crystal, space group, system, theory, E_strained − E_unstrained [meV atom⁻¹], avg. in-plane stress (+ = tension) [GPa]
MgGeN2, P3m1, -0.5% biaxial strain in the (0001) plane, PET-MAD-S 1.6 (machine-learned potential), 0.630, -1.703